Calculated properties

r2SCAN meta-GGA gives Sr3Cu2Sc2O5S2 (103) [I4/mmm, No. 139] (terminated by Sr over CuO (out of CuScO2) and S and, on the other side, terminated by ScO (out of CuScO2) over O) a mean specific surface energy of 0.88 J m⁻², an E_SS − E_V (filled surface states) of 0.37 eV, a depth of empty surface states below the conduction band minimum of 0.50 eV and an average of the principal surface stresses (mean of both faces, tension positive) of 1.5 N/m.